Q: What does HSE06 on r2SCAN geometries give for an O atom (bonded to 2 Ga and 1 Zn; to 2 Ga and 2 Zn without the defect; 3.65 Å from the defect) at an O vacancy holding two H (charge +2; as one H on metal and a hydroxyl; the missing O was bonded to 3 Ga; nearest metals Ga at 1.6 Å, Ga at 2.1 Å, Ga at 2.7 Å, Ga at 2.9 Å and In at 3.4 Å) in amorphous phase of InGaZnO4 (3 K/ps quench) (remark: such values missed their lab check; a learned potential made the glass; includes a lasting rearrangement of the glass)?
A: The ¹⁷O quadrupole coupling C_Q (eQV_zz/h) is 5.94 MHz.

Task: estimate the rev-vdW-DF2//r2SCAN+rVV10 result for the reaction Mo(CO)6 → Mo(CO)5* + CO* at a full inhibitor layer of butylphosphonic acid (bound by BuPO3H2 → PC4H10O3* + ½ H2; 5.4 per nm²), less one molecule per cell, on bare W(110) (1.48 nm² cell) (remark: not checked against measurements; other bonds change too; the inhibitors move aside, over an unknown barrier; the reference layer relaxed to a lower form).
Answer: energy of the adsorbed products relative to the separated reactants 0.00 eV

Task: estimate the scalar-relativistic ωB97M-V result for an isolated pair of neutral B and Tc atoms (lowest electronic state found, relative to the separate atoms) (remark: not checked against measurements).
Answer: energy relative to the separated atoms at R = 0.125 Å 9915.8 eV, energy relative to the separated atoms at R = 0.15 Å 7166.4 eV, energy relative to the separated atoms at R = 0.2 Å 4204.6 eV, energy relative to the separated atoms at R = 0.25 Å 2721.3 eV, energy relative to the separated atoms at R = 0.3 Å 1815.9 eV and energy relative to the separated atoms at R = 0.35 Å 1239.3 eV

Task: estimate the LDA result for polar o-ZrO2 co-doped on the cation sublattice with Sc (6.25%) and V (6.25%) (stress-free, one quasi-random Zr28Sc2V2O64 cell, single domain, axis 1 the long one and 3 along the polarization as counted from fluorite) (remark: not checked against measurements).
Answer: C44 72 GPa, C55 62 GPa and C66 94 GPa

Task: estimate the RPBE//PBE0-D3(BJ) result for the gas-phase reaction CH3CH(CH3)NCHCHNC(CH2)CH3 → CH3C(CH2)NCHCHNH + CH3CHCH2 (remark: not checked against measurements).
Answer: 298 K enthalpy of reaction 63.3 kJ mol⁻¹

Task: estimate the PBE0-D3(BJ) result for the gas-phase reaction SiMe3(OSiH3) → SiMe3 + OSiH3 (remark: not checked against measurements).
Answer: bond-breaking enthalpy at 298 K 541.2 kJ mol⁻¹ and ΔrS(298 K, 1 bar) 163 J/(mol K)

Q: What does transition-state theory on r2SCAN+rVV10 give for the reaction CoCp2 → C10H9Co* + H* (by C-H scission; CoCp2 = bis(cyclopentadienyl)cobalt) at a full inhibitor layer of acetylacetone (enol) (bound by Hacac → C5H7O2* + ½ H2; 2.7 per nm²) on clean Co(0001) surface (1.47 nm² cell, gas at 10 Pa) (remark: not checked against measurements; its electronic state is in doubt; the inhibitors move aside, over an unknown barrier; with estimated vibrations)?
A: The log10 of the net rate per site in s⁻¹ at 150 °C, ignoring competing reactions is -27.9, the log10 of the net rate per site in s⁻¹ at 250 °C, ignoring competing reactions is -22.8 and the log10 of the net rate per site in s⁻¹ at 350 °C, ignoring competing reactions is -19.4.

Task: estimate the r2SCAN + defect scattering theory result for Fe on Sc's site in Al3Sc (Pm-3m) (remark: not checked against measurements).
Answer: residual resistivity increase per at.% of defects, dilute limit 17.2 μΩ cm per at.%

Task: estimate the DD-r2SCAN result for a vacancy–Cl defect pair (v(Si)–Cl(i)) in diamond cubic elemental silicon (net spin 1 μB at charge +2 and 0 μB at charge +1) (remark: may be a broken-symmetry spin state).
Answer: (+2/+1) thermodynamic transition level above the valence band edge 0.09 eV and (+2/+1) thermodynamic transition level below the conduction band edge 1.06 eV

Task: estimate the ωB97M-V/SMD//B3LYP-D4 with no outer waters result for Cr(H2O)6³⁺ (aq) (octahedral, quartet).
Answer: IAO net charge q(Cr) 1.64 e, average IAO charge per water ligand 0.23 e, max q_IAO(H) 0.457 e and net spin population (α − β) on Cr 2.94

Task: estimate the HSE06 + Boltzmann transport with a constant relaxation time result for ScRe2O6 (scandium rhenium oxide) (P2_1/c) (r2SCAN structure, axes b < c < a) (remark: the same calculation in r2SCAN missed its lab check on Hall coefficients for a constant mean free path; so anisotropic that a polycrystal's value can lie far from the mean; numerically unsure, as it hardly conducts in one direction).
Answer: ordinary Hall effect (OHE) coefficient averaged over orientations at 295 K (weak field, negative for electrons) -5.91 ×10⁻¹⁰ m³/C

Q: What does HSE06-D3(BJ)//r2SCAN+rVV10 give for (cyclopentadienyl)tris(dimethylamido)hafnium adsorbed on a full inhibitor layer of 1,2,4-triazole (bound by triazole + OH* → C2H2N3* + H2O; 3.4 per nm²), less one molecule per cell, on amorphous SiO2 surface with an OH density of 4.1 nm⁻² (1.45 nm² cell) (remark: not checked against measurements; one patch of a glass that a learned potential made; the slab has a lower form)?
A: The energy of molecular adsorption, with negative values meaning bound is -0.98 eV.